Computed values

stishovite (silicon(IV) oxide) by BKS (force field) => energy relative to the P6322 phase -134.0 meV atom⁻¹